r²SCAN+rVV10 predicts that Y2SiO5(001) covered by Os(0001) (remark: this method failed a lab check: a work of adhesion's change between two substrates) has an ideal work of separation (W_sep) of 1.08 J/m², a work of adhesion W_ad (at most 2γ_metal) of 1.08 J/m² and a contact angle θ of 135 deg.
r²SCAN+rVV10 predicts that corundum-type Cr2O3(0001) covered by orthorhombic Ca3VN3(010) has a separation work of 2.27 J/m², a shortest interatomic distance across the interface of 1.96 Å and an interfacial dipole shift of -1.43 eV.
r²SCAN+rVV10 predicts that orthorhombic MoO3(100) covered by orthorhombic Ba2ZnBi2(011) has a separation work of 1.63 J/m², a shortest interatomic distance across the interface of 2.05 Å and an interfacial dipole shift of -2.62 eV.
r²SCAN+rVV10 gives P63/mmc Tm(0001) on R-3 MgPSe3(0001) (remark: this method failed a lab check: work of separation) a separation work of 2.74 J/m².
r²SCAN+rVV10 predicts that chalcopyrite AgGaTe2(110) covered by cubic CdSe(110) has a separation work of 0.82 J/m², a shortest interatomic distance across the interface of 2.46 Å and a potential step due to the interface dipole of 0.06 eV.
r²SCAN+rVV10 predicts that orthorhombic YCuS2(101) covered by trigonal Ac2O3(01-11) has a separation work of 1.23 J/m², a shortest interatomic distance across the interface of 2.01 Å and an interfacial dipole shift of -1.44 eV.
r²SCAN+rVV10 gives bcc Cr(100) covered by hexagonal Ti(10-10) a separation work of 4.15 J/m², a shortest interatomic distance across the interface of 2.50 Å and a contact potential difference Φ(Ti) − Φ(Cr) of 0.00 eV.
r²SCAN+rVV10 predicts that orthorhombic ScAlN2(100) [wurtzite (11-20)] covered by trigonal GeO2(10-10) has a separation work of 3.25 J/m², a shortest interatomic distance across the interface of 1.78 Å and an interfacial dipole shift of 0.88 eV.
r²SCAN+rVV10 gives tetragonal Ba2OTe(001) covered by monoclinic HfO2(10-1) a separation work of 0.84 J/m², a shortest interatomic distance across the interface of 2.54 Å and an interfacial dipole shift of 0.57 eV.
r²SCAN+rVV10 predicts that Pnma GdGaO3(001) on P-3m1 CaMg2Bi2(10-11) has a separation work of 1.03 J/m², a shortest interatomic distance across the interface of 1.95 Å and an interfacial dipole shift of -0.90 eV.
r²SCAN+rVV10 predicts that rhombohedral KHoS2(10-14) covered by polar orthorhombic ZrO2(110) has a separation work of 1.16 J/m², a shortest interatomic distance across the interface of 2.11 Å and an interfacial dipole shift of 0.56 eV.
r²SCAN+rVV10 gives Ni2B(101) covered by Pt(111) an ideal work of separation (W_sep) of 4.33 J/m², a work of adhesion W_ad (at most 2γ_metal) of 4.20 J/m², a contact angle θ of 0 deg and an interfacial spacing d of 1.59 Å.
r²SCAN+rVV10 predicts that cubic CdS(110) covered by rhombohedral RhF3(10-14) has a separation work of 1.54 J/m², a shortest interatomic distance across the interface of 2.17 Å and an interfacial dipole shift of 1.20 eV.
r²SCAN+rVV10 predicts that hexagonal Si3N4(10-10) covered by tetragonal SrHBr(001) has a separation work of 0.43 J/m², a shortest interatomic distance across the interface of 2.50 Å and an interfacial dipole shift of -1.30 eV.
r²SCAN+rVV10 gives P63/mmc Ti3SiC2(0001) on Cmcm Fe3Al2Si4(001) a separation work of 4.33 J/m², a shortest interatomic distance across the interface of 2.47 Å and a contact potential difference Φ(Ti3SiC2) − Φ(Fe3Al2Si4) of 0.23 eV.
r²SCAN+rVV10 gives tetragonal Bi2OS2(001) covered by cubic InSb(110) a separation work of 0.28 J/m², a shortest interatomic distance across the interface of 3.48 Å and an interfacial dipole shift of -0.10 eV.
r²SCAN+rVV10 gives anosovite-type Ta3N5(001) covered by PbFCl-type LaSF(001) a separation work of 0.73 J/m², a shortest interatomic distance across the interface of 2.60 Å and an interfacial dipole shift of 0.28 eV.
r²SCAN+rVV10 predicts that cubic BAs(100) covered by tetragonal Mo2N(001) (remark: this method failed a lab check: work of separation) has a separation work of 2.67 J/m².
r²SCAN+rVV10 gives body-centered cubic W(110) covered by cubic Laves phase YRh2(110) a separation work of 4.80 J/m², a shortest interatomic distance across the interface of 2.41 Å and a contact potential difference Φ(YRh2) − Φ(W) of -0.80 eV.
r²SCAN+rVV10 gives tetragonal AgAlS2(101) covered by cubic LaS(100) (remark: this method failed a lab check: work of separation) a separation work of 1.19 J/m².
r²SCAN+rVV10 predicts that hexagonal InGaO3(0001) covered by hexagonal Pm(0001) (remark: this method failed a lab check: work of separation) has a separation work of 3.92 J/m².
r²SCAN+rVV10 predicts that I222 Ag2BaSnSe4(001) on P42/mnm MgSb2O6(001) has a separation work of 0.88 J/m², a shortest interatomic distance across the interface of 2.38 Å and an interfacial dipole shift of -0.31 eV.
r²SCAN+rVV10 gives cubic Ba2MgWO6(110) covered by cubic CoAl(110) (remark: this method failed a lab check: work of separation) a separation work of 1.41 J/m².
r²SCAN+rVV10 predicts that TiSi-terminated Ti5Si3(10−11) covered by Ta(110) has an ideal work of separation (W_sep) of 4.16 J/m², a work of adhesion W_ad (at most 2γ_metal) of 4.16 J/m², a contact angle θ of 63 deg and an interfacial spacing d of 1.74 Å.
r²SCAN+rVV10 predicts that Pnma YCuS2(100) on I41/a CaZnF4(101) has a separation work of 1.35 J/m², a shortest interatomic distance across the interface of 2.12 Å and an interfacial dipole shift of 1.08 eV.
r²SCAN+rVV10 gives delafossite PtCoO2(0001) covered by tetragonal CuAl2(110) a separation work of 6.62 J/m², a shortest interatomic distance across the interface of 2.48 Å and a contact potential difference Φ(CuAl2) − Φ(PtCoO2) of -0.70 eV.
r²SCAN+rVV10 predicts that Fm-3m K2SiF6(110) on Fd-3m La2Hf2O7(110) has a separation work of 0.40 J/m², a shortest interatomic distance across the interface of 2.49 Å and an interfacial dipole shift of 0.06 eV.
r²SCAN+rVV10 predicts that cubic CoAl2O4(111) covered by hexagonal GaN(11-20) has a separation work of 1.70 J/m², a shortest interatomic distance across the interface of 1.82 Å and an interfacial dipole shift of -1.37 eV.
r²SCAN+rVV10 predicts that I41/amd Zr9S2(001) on P2/c ScTaO4(010) (remark: this method failed a lab check: work of separation) has a separation work of 2.15 J/m².
r²SCAN+rVV10 predicts that I4/mcm CuAl2(110) on Fm-3m HfO2(111) (remark: this method failed a lab check: work of separation) has a separation work of 0.88 J/m².
r²SCAN+rVV10 gives pyroxene-type BiGaO3(100) covered by tetragonal ZnP2(001) a separation work of 0.98 J/m², a shortest interatomic distance across the interface of 2.01 Å and an interfacial dipole shift of 1.01 eV.
r²SCAN+rVV10 predicts that tetragonal SnO2(110) covered by tetragonal RuIn3(101) has a separation work of 1.51 J/m², a shortest interatomic distance across the interface of 2.20 Å and an interfacial dipole shift of -1.93 eV.